Simulation summary

At the SevenNet-l3i5 (machine-learned potential) level, Mn3Ge4S3Se4 (R3m) (remark: not the ground state; without LO-TO splitting) shows a highest phonon wavenumber at q = 0 (without LO–TO splitting) of 248 cm-1.
At the MACE-MPA-0 (machine-learned potential) level, Tl2RbKO2 (Cm) (remark: without LO-TO splitting) shows a highest phonon wavenumber at q = 0 (without LO–TO splitting) of 317 cm-1.
At the PET-OMat-S (machine-learned potential) level, AlPt5Ge (P4/mmm) (remark: without LO-TO splitting) shows a highest phonon wavenumber at q = 0 (without LO–TO splitting) of 238 cm-1.
At the optB88-vdW level, CdAuCuGeTe4 (I-4) (remark: without LO-TO splitting) shows a highest phonon wavenumber at q = 0 (without LO–TO splitting) of 190 cm-1.
At the DFT-PBEsol level, Ga2PSb (R3m) (remark: without LO-TO splitting) shows a highest phonon wavenumber at q = 0 (without LO–TO splitting) of 342 cm-1.
According to DFT-PBEsol, La2Cd (Cmcm) (remark: without LO-TO splitting) has a highest phonon wavenumber at q = 0 (without LO–TO splitting) of 113 cm-1.
According to PET-OMat-S (machine-learned potential), HfTiAu2 (P4mm) (at 7.5 GPa) (remark: without LO-TO splitting) has a highest phonon wavenumber at q = 0 (without LO–TO splitting) of 261 cm-1.
According to DFT-r2SCAN, CdPt3 (Pm-3m) (fixed Pt3Ag cell) (remark: doubtful: differences from other cells or methods may come from unequal k-meshes, smearings or other settings; without LO-TO splitting) has a highest phonon wavenumber at q = 0 (without LO–TO splitting) of 201 cm-1.
According to DFT-PBEsol, MoWNbTa (P4mm) (remark: without LO-TO splitting) has a highest phonon wavenumber at q = 0 (without LO–TO splitting) of 261 cm-1.
At the PET-OMat-S (machine-learned potential) level, Al3Co2Mn (P4/mmm) (remark: without LO-TO splitting) shows a highest phonon wavenumber at q = 0 (without LO–TO splitting) of 389 cm-1.
According to DFT-PBEsol, AlCuNiTa (F-43m) (remark: without LO-TO splitting) has a highest phonon wavenumber at q = 0 (without LO–TO splitting) of 290 cm-1.
At the DFT-PBEsol level, AlInNi2Pt2Ti2 (P-4m2) (-1% strain applied along the [001] axis) (remark: without LO-TO splitting) shows a highest phonon wavenumber at q = 0 (without LO–TO splitting) of 326 cm-1.